First-principles data

## BaCa2V2O8 (barium calcium vanadium oxide) [R-3], (01-12) surface, terminated by O over Ca, O and V, from the bulk band edges
r2SCAN meta-GGA results
electron affinity (EA): 2.51 eV

## MgSc2S4 (magnesium scandium sulfide) [Fd-3m], (110) surface, terminated by a half-occupied layer of S over a half-occupied layer of Sc, a half-occupied layer of S and MgScS2, from the bulk band edges
HSE06 hybrid DFT results
electron affinity (EA): 4.24 eV

## Na3Ca3AlP4 (sodium calcium aluminum phosphide) [P63mc], (11-20) surface, terminated by Na (out of NaCaP) over CaP (out of NaCaP) and NaCaAlP2, from the bulk band edges
HSE06 hybrid DFT results
electron affinity (EA): 0.95 eV

## K2TiF5 (potassium titanium fluoride) [Pnma], (001) surface, terminated by K over 2 F, K and 2 F, from the bulk band edges
HSE06 hybrid DFT results
electron affinity (EA): 0.37 eV

## (001) CaFe2(P2O7)2 surface [P-1], terminated by a half-occupied layer of CaFe over O, from the bulk band edges
r2SCAN+U results
electron affinity (EA): 4.22 eV

## Ag2TeS3 [Cmc21], (010) surface, ending in Ag2S2 over S, from the bulk band edges
r2SCAN+rVV10 results
electron affinity (EA): 4.48 eV

## Ba6Fe8S15 (barium iron sulfide) [I4/m], (100) surface, terminated by a half-occupied layer of Ba over 2 S, from the bulk band edges
r2SCAN meta-GGA results
electron affinity (EA): 3.86 eV

## La2CrO6 (lanthanum chromium oxide) [C2/c], (001) surface, terminated by LaO over O, from the bulk band edges
HSE06 hybrid DFT results
electron affinity (EA): 2.76 eV